Relaxed structures from a DFT study of Ru substituting for Sc at the coincidence interface of Al3Sc(111) with Ta-terminated WC-type TaN(0001)

They can include metastable forms and reference structures, such as a clean host or a free molecule. Learned potentials proposed many of the starting structures, and made any amorphous part.

A periodic cell (Al54N36RuSc17Ta48), relaxed in r2SCAN with the first 36 atoms held:
156
Lattice="8.6688 5.0049 0 -8.6688 5.0049 0 -2.8896 1.6683 25.4146" pbc="T T T"
N -4.333 2.505 21.137
N -1.443 2.498 21.141
N -8.674 5.012 21.141
N -5.771 5.012 21.141
N -2.895 5.012 21.141
N 0.008 5.012 21.141
N 2.885 5.012 21.141
N -7.223 7.51 21.137
N -4.333 7.503 21.141
N -1.443 7.51 21.137
N 1.446 7.503 21.141
N -2.881 10.017 21.141
Ta -5.78 3.341 22.597
Ta -2.886 3.341 22.597
Ta -0.001 3.341 22.597
Ta -10.112 5.842 22.645
Ta -7.223 5.839 22.597
Ta -4.333 5.842 22.645
Ta -1.443 5.839 22.597
Ta 1.446 5.842 22.645
Ta 4.336 5.839 22.597
Ta -5.775 8.346 22.597
Ta -2.89 8.346 22.597
Ta 0.004 8.346 22.597
Al -1.443 2.571 24.921
Al -8.611 4.975 24.921
Al -5.834 4.975 24.921
Al -2.831 4.975 24.921
Al -0.055 4.975 24.921
Al 2.948 4.975 24.921
Al -4.333 7.576 24.921
Al 1.446 7.576 24.921
Al -2.945 9.98 24.921
Sc -4.333 2.505 25.113
Sc -7.223 7.51 25.113
Sc -1.443 7.51 25.113
Al -2.908 1.682 1.991
Al 0.019 1.681 1.994
Al -4.333 4.149 1.991
Sc -7.223 4.174 1.965
Sc -1.443 4.173 1.965
Al 1.446 4.151 1.994
Sc 4.335 4.173 1.965
Al -5.795 6.687 1.993
Al -2.869 6.686 1.992
Al -0.017 6.688 1.992
Al 2.91 6.687 1.992
Al -1.444 9.155 1.992
Sc -4.332 2.505 4.346
Sc -1.443 7.51 4.345
Al -1.443 2.51 4.369
Sc 1.447 2.504 4.356
Al -8.662 5.004 4.37
Al -5.781 5.005 4.371
Al -2.883 5.006 4.369
Al -0.003 5.006 4.371
Al 2.896 5.006 4.371
Al 5.778 5.005 4.369
Al -4.332 7.515 4.369
Al 1.446 7.514 4.369
Sc -1.43 0.845 6.741
Al -2.89 3.345 6.727
Al 0.002 3.338 6.744
Al 2.892 3.34 6.744
Al -7.222 5.843 6.744
Sc -4.344 5.85 6.742
Al -1.449 5.843 6.726
Sc 1.447 5.828 6.742
Al 4.343 5.842 6.726
Al -2.885 8.349 6.727
Al 0.005 8.339 6.727
Al 2.888 8.339 6.727
Al -2.857 1.659 9.099
Al 0.005 1.673 9.128
Al -4.335 4.208 9.099
Sc -1.458 4.184 9.108
Al 1.447 4.172 9.13
Sc 4.353 4.184 9.108
Al -5.778 6.679 9.13
Al -2.916 6.665 9.097
Al 0.028 6.658 9.098
Al 2.867 6.658 9.097
Al -1.439 9.213 9.1
Sc 1.447 9.162 9.109
Ru 1.446 2.502 11.109
Sc -4.331 2.507 11.361
Sc -1.442 7.512 11.362
Al -1.328 2.494 11.581
Al 0.07 4.916 11.581
Al 2.825 4.916 11.582
Al -2.839 4.982 11.581
Al 5.733 4.981 11.58
Al -8.621 5.114 11.581
Al -5.823 5.114 11.582
Al -4.446 7.5 11.581
Al 1.448 7.567 11.581
Ta -1.476 10.828 13.85
Ta -2.868 3.321 13.897
Ta 0.025 3.327 13.899
Ta -5.77 3.367 13.897
Ta -4.3 5.824 13.85
Ta -1.416 5.836 13.897
Ta 4.31 5.836 13.897
Ta -7.222 5.869 13.899
Ta 1.447 5.88 13.85
Ta -5.8 8.332 13.898
Ta -2.907 8.326 13.897
Ta -0.005 8.372 13.897
N -4.333 2.506 15.357
N -1.435 2.498 15.356
N -8.67 5.019 15.356
N -5.774 5.019 15.356
N -2.878 5.003 15.351
N 0.013 5.007 15.356
N 2.88 5.006 15.355
N -7.222 7.511 15.379
N -4.34 7.503 15.355
N -1.443 7.511 15.358
N 1.447 7.522 15.351
N -2.897 10.008 15.352
Ta -5.776 3.342 16.794
Ta -2.887 3.338 16.794
Ta 0.002 3.34 16.797
Ta -10.113 5.842 16.79
Ta -7.222 5.842 16.797
Ta -4.331 5.842 16.79
Ta -1.441 5.843 16.794
Ta 1.447 5.844 16.79
Ta 4.335 5.843 16.794
Ta -5.777 8.345 16.797
Ta -2.888 8.343 16.794
Ta 0.001 8.347 16.794
N -4.333 2.506 18.248
N -1.443 2.503 18.248
N -8.669 5.01 18.248
N -5.775 5.01 18.248
N -2.889 5.009 18.247
N 0.005 5.01 18.248
N 2.889 5.01 18.248
N -4.333 7.508 18.248
N -1.443 7.511 18.248
N 1.447 7.51 18.247
N -2.887 10.014 18.247
N -7.222 7.511 18.25
Ta -5.777 3.34 19.7
Ta -2.888 3.34 19.699
Ta 0.002 3.34 19.7
Ta -10.112 5.842 19.705
Ta -7.222 5.842 19.7
Ta -4.332 5.842 19.705
Ta -1.443 5.842 19.699
Ta 1.447 5.843 19.705
Ta 4.336 5.842 19.699
Ta -5.778 8.345 19.701
Ta -2.888 8.345 19.7
Ta 0.002 8.345 19.699

A periodic cell (Al54N36RuSc17Ta48), relaxed in r2SCAN with the first 36 atoms held:
156
Lattice="8.6688 5.0049 0 -8.6688 5.0049 0 -2.8896 1.6683 25.4146" pbc="T T T"
N -4.333 2.505 21.137
N -1.443 2.498 21.141
N -8.674 5.012 21.141
N -5.771 5.012 21.141
N -2.895 5.012 21.141
N 0.008 5.012 21.141
N 2.885 5.012 21.141
N -7.223 7.51 21.137
N -4.333 7.503 21.141
N -1.443 7.51 21.137
N 1.446 7.503 21.141
N -2.881 10.017 21.141
Ta -5.78 3.341 22.597
Ta -2.886 3.341 22.597
Ta -0.001 3.341 22.597
Ta -10.112 5.842 22.645
Ta -7.223 5.839 22.597
Ta -4.333 5.842 22.645
Ta -1.443 5.839 22.597
Ta 1.446 5.842 22.645
Ta 4.336 5.839 22.597
Ta -5.775 8.346 22.597
Ta -2.89 8.346 22.597
Ta 0.004 8.346 22.597
Al -1.443 2.571 24.921
Al -8.611 4.975 24.921
Al -5.834 4.975 24.921
Al -2.831 4.975 24.921
Al -0.055 4.975 24.921
Al 2.948 4.975 24.921
Al -4.333 7.576 24.921
Al 1.446 7.576 24.921
Al -2.945 9.98 24.921
Sc -4.333 2.505 25.113
Sc -7.223 7.51 25.113
Sc -1.443 7.51 25.113
Al -2.909 1.684 1.988
Al 0.022 1.683 1.989
Al -4.333 4.15 1.989
Al 1.447 4.149 1.99
Sc -7.222 4.174 1.963
Sc -1.443 4.173 1.963
Sc 4.335 4.175 1.964
Al -5.797 6.689 1.988
Al -2.869 6.688 1.99
Al -0.019 6.689 1.989
Al 2.91 6.688 1.989
Al -1.444 9.154 1.99
Sc -4.328 2.508 4.344
Sc 1.444 2.508 4.344
Sc -1.443 7.505 4.345
Al -1.442 2.51 4.359
Al -8.66 5.001 4.365
Al -5.787 5.007 4.366
Al -2.883 5.005 4.361
Al -0.002 5.006 4.361
Al 2.903 5.008 4.365
Al 5.775 5.001 4.366
Al -4.336 7.52 4.363
Al 1.452 7.521 4.363
Al -5.761 3.337 6.745
Al -2.874 3.348 6.718
Al -0.006 3.346 6.716
Al 2.881 3.339 6.743
Al -1.442 5.834 6.715
Sc 7.228 5.825 6.721
Al -7.224 5.859 6.745
Sc -4.347 5.854 6.721
Sc 1.465 5.854 6.722
Al 4.343 5.858 6.745
Al -2.876 8.335 6.746
Al -0.006 8.336 6.744
Ru -1.433 4.181 8.641
Al -2.821 1.767 9.085
Al -0.063 1.762 9.086
Sc -7.22 4.175 9.118
Al -4.218 4.188 9.087
Al 1.336 4.187 9.086
Sc 4.335 4.176 9.118
Al -2.842 6.576 9.087
Al -0.042 6.575 9.086
Al -5.736 6.655 9.1
Al 2.853 6.656 9.099
Al -1.441 9.231 9.101
Sc 1.487 2.485 11.375
Sc 4.3 7.49 11.374
Sc -1.441 7.556 11.376
Al -1.442 2.547 11.544
Al -2.852 4.989 11.543
Al -0.035 4.987 11.541
Al -8.643 5.008 11.571
Al -5.789 4.99 11.57
Al 2.905 4.99 11.571
Al 5.759 5.008 11.57
Al -4.321 7.532 11.569
Al 1.438 7.532 11.571
Ta -4.338 5.846 13.833
Ta 1.453 5.847 13.833
Ta -1.443 10.841 13.833
Ta -5.777 3.345 13.913
Ta -2.883 3.343 13.885
Ta -0.003 3.343 13.885
Ta -7.225 5.84 13.913
Ta -1.443 5.837 13.885
Ta 4.341 5.841 13.914
Ta -2.892 8.344 13.913
Ta 0.007 8.343 13.913
Ta -5.777 8.35 13.913
N -4.329 2.508 15.369
N -1.443 2.502 15.351
N -8.672 5.009 15.361
N -5.774 5.013 15.361
N -2.891 5.01 15.351
N 0.005 5.01 15.351
N 2.888 5.012 15.361
N -7.227 7.513 15.368
N -4.334 7.506 15.361
N -1.443 7.506 15.368
N 1.448 7.506 15.361
N -2.882 10.015 15.361
Ta -5.776 3.34 16.799
Ta -2.886 3.341 16.793
Ta 0 3.341 16.793
Ta -10.112 5.844 16.79
Ta -7.223 5.844 16.799
Ta -4.332 5.842 16.79
Ta -1.443 5.84 16.793
Ta 1.446 5.842 16.79
Ta 4.337 5.844 16.799
Ta -5.779 8.345 16.798
Ta -2.887 8.344 16.799
Ta 0.001 8.344 16.799
N -1.443 2.504 18.248
N -8.67 5.01 18.25
N -5.775 5.01 18.25
N -2.89 5.009 18.248
N 0.004 5.009 18.248
N 2.889 5.01 18.25
N -4.333 7.508 18.25
N 1.447 7.508 18.25
N -2.885 10.015 18.25
N -4.332 2.506 18.25
N -7.223 7.511 18.25
N -1.443 7.51 18.25
Ta -5.777 3.34 19.701
Ta -2.888 3.34 19.699
Ta 0.002 3.34 19.699
Ta -10.112 5.843 19.705
Ta -7.222 5.842 19.7
Ta -4.332 5.842 19.705
Ta -1.443 5.842 19.699
Ta 1.446 5.842 19.705
Ta 4.336 5.843 19.7
Ta -5.778 8.345 19.701
Ta -2.888 8.345 19.701
Ta 0.002 8.345 19.701

A slab (Al54N36RuSc17Ta48), relaxed in r2SCAN with the first 36 atoms held:
156
Lattice="8.6688 5.0049 0 -8.6688 5.0049 0 0 0 36.1" pbc="T T F"
N -0.005 0.007 13.74
N -4.333 2.506 13.737
N -1.443 2.498 13.74
N 1.446 2.506 13.737
N -5.771 5.012 13.74
N -2.895 5.012 13.74
N 0.008 5.012 13.74
N 2.885 5.012 13.74
N 5.788 5.012 13.74
N -4.333 7.503 13.74
N -1.443 7.511 13.737
N 1.446 7.503 13.74
Ta -1.443 0.837 15.244
Ta 1.446 0.835 15.197
Ta -5.78 3.341 15.197
Ta -2.886 3.341 15.197
Ta -0.001 3.341 15.197
Ta 2.894 3.341 15.197
Ta 5.779 3.341 15.197
Ta -4.333 5.842 15.244
Ta -1.443 5.84 15.197
Ta 1.447 5.842 15.244
Ta 4.336 5.84 15.197
Ta 0.004 8.346 15.197
Al -1.443 2.571 17.52
Al 4.336 2.571 17.52
Al -8.611 4.976 17.52
Al -5.834 4.976 17.52
Al -2.831 4.976 17.52
Al -0.055 4.976 17.52
Al 2.948 4.976 17.52
Al 5.724 4.976 17.52
Al 1.446 7.576 17.52
Sc -4.333 2.506 17.713
Sc 1.446 2.506 17.713
Sc -1.443 7.511 17.713
Ru 1.446 2.508 4.644
Ta 1.446 0.835 6.479
Ta -1.419 0.853 6.488
Ta -0.003 3.343 6.48
Ta 2.894 3.343 6.479
Ta -2.913 3.352 6.499
Ta 5.805 3.353 6.5
Ta 1.446 5.814 6.488
Ta -4.358 5.858 6.488
Ta -1.466 5.858 6.499
Ta 4.359 5.857 6.499
Ta 0.001 8.318 6.5
Ta 2.892 8.319 6.499
N -4.333 2.506 7.976
N -1.459 2.505 7.977
N 1.446 2.507 7.966
N -5.769 4.996 7.977
N -2.9 5.016 7.957
N -0.005 5.023 7.977
N 2.898 5.023 7.977
N 5.793 5.016 7.958
N -4.317 7.51 7.977
N -1.443 7.511 7.976
N 1.446 7.497 7.958
N -0.008 10.001 7.977
Ta -1.441 0.839 9.395
Ta 1.446 0.835 9.396
Ta -5.779 3.339 9.397
Ta -2.889 3.342 9.397
Ta -0.001 3.342 9.396
Ta 2.894 3.342 9.396
Ta 5.782 3.342 9.397
Ta -4.335 5.844 9.395
Ta -1.445 5.843 9.397
Ta 1.446 5.84 9.395
Ta 4.338 5.843 9.397
Ta 0.002 8.344 9.397
N 1.446 2.506 10.848
N 0.001 0.003 10.852
N -4.333 2.506 10.851
N -1.444 2.506 10.852
N 4.337 2.506 10.852
N -5.777 5.008 10.852
N -2.892 5.011 10.854
N 0.001 5.01 10.852
N 2.891 5.01 10.852
N 5.784 5.01 10.854
N -1.443 7.511 10.851
N 1.446 7.507 10.854
Ta -1.443 0.838 12.307
Ta 1.446 0.838 12.3
Ta -5.778 3.34 12.302
Ta -2.889 3.34 12.301
Ta 0.001 3.34 12.3
Ta 2.891 3.34 12.3
Ta 5.781 3.34 12.302
Ta -4.333 5.843 12.307
Ta -1.444 5.843 12.301
Ta 1.446 5.842 12.307
Ta 4.336 5.843 12.301
Ta 0.002 8.345 12.301
Sc -1.444 0.837 19.963
Al -5.795 3.351 20.003
Al -2.87 3.352 20.004
Al -0.017 3.351 20.005
Al 2.91 3.352 20.002
Al 5.763 3.351 20.003
Al -7.223 5.819 20
Sc -4.332 5.843 19.962
Al -1.444 5.819 20.003
Sc 1.446 5.842 19.962
Al 4.336 5.819 20
Al 0.019 8.357 20.002
Al -2.888 1.673 22.371
Al -0.004 1.672 22.372
Al 2.891 1.672 22.369
Sc -7.224 4.176 22.351
Al -4.334 4.18 22.37
Sc -1.445 4.175 22.358
Al 1.444 4.18 22.371
Sc 4.334 4.176 22.352
Al 7.224 4.18 22.368
Al -2.891 6.676 22.371
Al 0.001 6.677 22.371
Al 2.886 6.678 22.369
Al 0.001 0.012 24.721
Sc -4.331 2.513 24.75
Al -1.447 2.513 24.737
Sc 1.438 2.514 24.749
Al 4.338 2.509 24.723
Al -5.777 5.008 24.72
Al -2.888 5.011 24.736
Al -0.003 5.01 24.736
Al 2.885 5.007 24.723
Al 5.775 5.016 24.722
Al 1.438 7.514 24.722
Sc -1.447 7.508 24.752
Sc 7.22 5.836 27.049
Sc -4.35 5.856 27.049
Sc 1.451 5.857 27.049
Al 1.435 0.877 27.119
Al -5.756 3.338 27.122
Al 2.856 3.336 27.125
Al 4.335 5.881 27.121
Al -2.873 8.334 27.123
Al -0.027 8.332 27.122
Al -2.869 3.361 27.24
Al -0.029 3.361 27.235
Al -1.448 5.821 27.241
Sc -7.231 4.187 29.412
Sc 4.327 4.188 29.415
Al 0.082 1.69 29.475
Al -4.381 4.109 29.477
Al 1.476 4.108 29.478
Al 5.683 6.691 29.479
Al -2.853 6.761 29.482
Al -0.05 6.763 29.479
Al 2.894 1.678 29.585
Al 7.218 4.199 29.585
Al 2.871 6.685 29.587

A slab (Al54N36RuSc17Ta48), relaxed in r2SCAN with the first 36 atoms held:
156
Lattice="8.6688 5.0049 0 -8.6688 5.0049 0 0 0 36.1" pbc="T T F"
N -0.005 0.007 13.74
N -4.333 2.506 13.737
N -1.443 2.498 13.74
N 1.446 2.506 13.737
N -5.771 5.012 13.74
N -2.895 5.012 13.74
N 0.008 5.012 13.74
N 2.885 5.012 13.74
N 5.788 5.012 13.74
N -4.333 7.503 13.74
N -1.443 7.511 13.737
N 1.446 7.503 13.74
Ta -1.443 0.837 15.244
Ta 1.446 0.835 15.197
Ta -5.78 3.341 15.197
Ta -2.886 3.341 15.197
Ta -0.001 3.341 15.197
Ta 2.894 3.341 15.197
Ta 5.779 3.341 15.197
Ta -4.333 5.842 15.244
Ta -1.443 5.84 15.197
Ta 1.447 5.842 15.244
Ta 4.336 5.84 15.197
Ta 0.004 8.346 15.197
Al -1.443 2.571 17.52
Al 4.336 2.571 17.52
Al -8.611 4.976 17.52
Al -5.834 4.976 17.52
Al -2.831 4.976 17.52
Al -0.055 4.976 17.52
Al 2.948 4.976 17.52
Al 5.724 4.976 17.52
Al 1.446 7.576 17.52
Sc -4.333 2.506 17.713
Sc 1.446 2.506 17.713
Sc -1.443 7.511 17.713
Ta -1.444 0.838 6.499
Ta 1.446 0.838 6.499
Ta -5.778 3.34 6.499
Ta -2.888 3.34 6.499
Ta 0.001 3.34 6.499
Ta 2.891 3.34 6.499
Ta 5.78 3.34 6.499
Ta -4.333 5.843 6.499
Ta -1.444 5.843 6.499
Ta 1.446 5.843 6.499
Ta 4.336 5.843 6.499
Ta 0.001 8.345 6.499
N 0.001 0.004 7.973
N -4.333 2.506 7.973
N -1.443 2.506 7.973
N 1.446 2.506 7.973
N 4.336 2.506 7.973
N -5.778 5.009 7.973
N -2.888 5.009 7.973
N 0.001 5.009 7.973
N 2.891 5.009 7.973
N 5.781 5.009 7.973
N -1.443 7.511 7.973
N 1.446 7.511 7.973
Ta -1.443 0.838 9.396
Ta 1.446 0.838 9.396
Ta -5.778 3.34 9.396
Ta -2.888 3.34 9.396
Ta 0.001 3.34 9.396
Ta 2.891 3.34 9.396
Ta 5.781 3.34 9.396
Ta -4.333 5.843 9.397
Ta -1.443 5.843 9.396
Ta 1.446 5.843 9.397
Ta 4.336 5.843 9.396
Ta 0.001 8.345 9.396
N 0 0.004 10.851
N -4.333 2.506 10.851
N -1.443 2.505 10.851
N 1.446 2.506 10.851
N 4.336 2.505 10.851
N -5.777 5.009 10.851
N -2.889 5.009 10.851
N 0.002 5.009 10.851
N 2.89 5.009 10.852
N 5.782 5.009 10.851
N -1.443 7.511 10.851
N 1.446 7.51 10.851
Ta -1.443 0.838 12.307
Ta 1.446 0.838 12.301
Ta -5.778 3.34 12.302
Ta -2.888 3.34 12.301
Ta 0.002 3.34 12.302
Ta 2.891 3.34 12.302
Ta 5.781 3.34 12.302
Ta -4.333 5.843 12.307
Ta -1.444 5.843 12.301
Ta 1.446 5.843 12.307
Ta 4.336 5.843 12.301
Ta 0.001 8.345 12.301
Sc -1.444 0.84 19.965
Al -5.798 3.35 20.001
Al -2.872 3.351 20.001
Al -0.015 3.351 20.001
Al 2.911 3.352 20
Al 5.763 3.353 20.001
Al -7.222 5.819 20
Sc -4.332 5.843 19.965
Al -1.444 5.823 20.001
Sc 1.445 5.842 19.965
Al 4.335 5.819 20
Al 0.019 8.359 20.001
Sc -7.224 4.177 22.348
Sc 4.334 4.177 22.349
Al -2.891 1.673 22.368
Al 0 1.672 22.368
Al 2.893 1.672 22.37
Al -4.336 4.177 22.367
Sc -1.445 4.176 22.351
Al 1.445 4.177 22.367
Al 7.224 4.182 22.37
Al -2.89 6.68 22.368
Al 0.001 6.68 22.368
Al 2.884 6.677 22.37
Al -0.001 0.005 24.724
Sc -4.334 2.512 24.743
Al -1.446 2.507 24.725
Sc 1.441 2.513 24.743
Al 4.331 2.513 24.726
Al -5.783 5.013 24.724
Al -2.895 5.014 24.722
Al 0.002 5.014 24.723
Al 2.891 5.013 24.726
Al 5.778 5.009 24.725
Sc -1.447 7.512 24.744
Al 1.445 7.518 24.725
Al 1.436 0.881 27.128
Al -5.749 3.333 27.127
Al -2.9 3.341 27.095
Al 0.004 3.341 27.094
Al 2.854 3.333 27.132
Sc 7.221 5.832 27.07
Sc -4.35 5.857 27.067
Al -1.447 5.859 27.092
Sc 1.455 5.858 27.069
Al 4.338 5.886 27.13
Al -2.865 8.33 27.13
Al -0.031 8.328 27.128
Ru -1.448 4.184 28.983
Sc -7.228 4.183 29.401
Sc 4.332 4.183 29.407
Al -2.872 1.759 29.538
Al -0.025 1.757 29.54
Al -4.268 4.166 29.531
Al 1.37 4.164 29.537
Al -2.839 6.629 29.532
Al -0.056 6.628 29.532
Al 2.842 1.706 29.585
Al 2.931 6.713 29.584
Al -1.447 9.132 29.578

A slab (Al54N36RuSc17Ta48), relaxed in r2SCAN with the first 36 atoms held:
156
Lattice="8.6688 5.0049 0 -8.6688 5.0049 0 0 0 36.1" pbc="T T F"
N -0.005 0.007 13.74
N -4.333 2.506 13.737
N -1.443 2.498 13.74
N 1.446 2.506 13.737
N -5.771 5.012 13.74
N -2.895 5.012 13.74
N 0.008 5.012 13.74
N 2.885 5.012 13.74
N 5.788 5.012 13.74
N -4.333 7.503 13.74
N -1.443 7.511 13.737
N 1.446 7.503 13.74
Ta -1.443 0.837 15.244
Ta 1.446 0.835 15.197
Ta -5.78 3.341 15.197
Ta -2.886 3.341 15.197
Ta -0.001 3.341 15.197
Ta 2.894 3.341 15.197
Ta 5.779 3.341 15.197
Ta -4.333 5.842 15.244
Ta -1.443 5.84 15.197
Ta 1.447 5.842 15.244
Ta 4.336 5.84 15.197
Ta 0.004 8.346 15.197
Al -1.443 2.571 17.52
Al 4.336 2.571 17.52
Al -8.611 4.976 17.52
Al -5.834 4.976 17.52
Al -2.831 4.976 17.52
Al -0.055 4.976 17.52
Al 2.948 4.976 17.52
Al 5.724 4.976 17.52
Al 1.446 7.576 17.52
Sc -4.333 2.506 17.713
Sc 1.446 2.506 17.713
Sc -1.443 7.511 17.713
Ta -1.444 0.838 6.499
Ta 1.446 0.838 6.499
Ta -5.778 3.34 6.499
Ta -2.888 3.34 6.499
Ta 0.001 3.34 6.499
Ta 2.891 3.34 6.499
Ta 5.78 3.34 6.499
Ta -4.333 5.843 6.499
Ta -1.444 5.843 6.499
Ta 1.446 5.843 6.499
Ta 4.336 5.843 6.499
Ta 0.001 8.345 6.499
N 0.001 0.004 7.973
N -4.333 2.506 7.973
N -1.443 2.506 7.973
N 1.446 2.506 7.973
N 4.336 2.506 7.973
N -5.778 5.009 7.973
N -2.888 5.009 7.973
N 0.001 5.009 7.973
N 2.891 5.009 7.973
N 5.781 5.009 7.973
N -1.443 7.511 7.973
N 1.446 7.511 7.973
Ta -1.443 0.838 9.396
Ta 1.446 0.838 9.396
Ta -5.778 3.34 9.396
Ta -2.888 3.34 9.396
Ta 0.001 3.34 9.396
Ta 2.891 3.34 9.396
Ta 5.781 3.34 9.396
Ta -4.333 5.843 9.397
Ta -1.443 5.843 9.396
Ta 1.446 5.843 9.396
Ta 4.336 5.843 9.396
Ta 0.001 8.345 9.396
N 0.001 0.004 10.851
N -4.333 2.506 10.851
N -1.443 2.505 10.851
N 1.446 2.506 10.851
N 4.336 2.505 10.852
N -5.777 5.009 10.852
N -2.889 5.009 10.852
N 0.002 5.009 10.851
N 2.89 5.009 10.851
N 5.782 5.009 10.851
N -1.443 7.511 10.851
N 1.446 7.51 10.851
Ta -1.443 0.838 12.307
Ta 1.446 0.838 12.302
Ta -5.778 3.34 12.302
Ta -2.888 3.34 12.302
Ta 0.002 3.34 12.302
Ta 2.891 3.34 12.302
Ta 5.781 3.34 12.302
Ta -4.333 5.843 12.307
Ta -1.443 5.843 12.302
Ta 1.446 5.843 12.307
Ta 4.336 5.843 12.301
Ta 0.001 8.345 12.301
Sc -1.443 0.84 19.963
Al -5.799 3.353 19.999
Al -2.868 3.354 19.999
Al -0.018 3.353 20
Al 2.912 3.355 19.999
Al 5.761 3.354 20
Al -7.224 5.819 19.999
Sc -4.333 5.844 19.967
Al -1.444 5.819 19.998
Sc 1.445 5.844 19.962
Al 4.336 5.821 20.001
Al 0.019 8.358 20
Sc -7.219 4.181 22.35
Sc -1.45 4.18 22.349
Al -2.888 1.67 22.365
Al -0.007 1.675 22.365
Al 2.895 1.671 22.369
Al -4.335 4.184 22.366
Al 1.441 4.184 22.364
Sc 4.334 4.169 22.351
Al 7.227 4.183 22.364
Al -2.895 6.676 22.368
Al 0.006 6.68 22.365
Al 2.886 6.675 22.366
Al -1.45 2.53 24.738
Sc 1.428 2.521 24.728
Al -8.654 5.007 24.737
Al -5.769 5.021 24.718
Al -2.901 5.02 24.714
Al -0.018 5.007 24.736
Al 2.903 5.003 24.738
Al 5.764 5.002 24.738
Al -4.337 7.503 24.719
Sc -1.433 7.525 24.727
Al 1.446 7.536 24.738
Sc 4.332 7.502 24.728
Ru -4.327 5.841 26.68
Sc -1.446 0.847 27.05
Al 0.043 3.322 27.127
Al 2.926 3.265 27.113
Al -5.734 3.421 27.111
Al -2.94 3.421 27.11
Al -7.136 5.855 27.111
Al -1.537 5.857 27.108
Sc 1.439 5.85 27.05
Al 4.33 5.907 27.128
Al -2.932 8.273 27.112
Al -0.048 8.325 27.127
Sc -1.401 4.157 29.447
Al -4.338 4.26 29.419
Al -5.713 6.645 29.416
Al -2.963 6.644 29.415
Sc 1.393 9.162 29.449
Al -2.916 1.721 29.515
Al 0.037 1.679 29.52
Al 1.464 4.155 29.515
Sc 4.329 4.24 29.451
Al -0.045 6.683 29.517
Al 2.904 6.722 29.511
Al -1.47 9.155 29.511
